At the vdW-DF2 level, tBuOH adsorbed on bare Ru(0001) (coverage 0.99 per nm², intact) shows a minimum O-Ru distance between adsorbate O and surface Ru of 2.39 Å.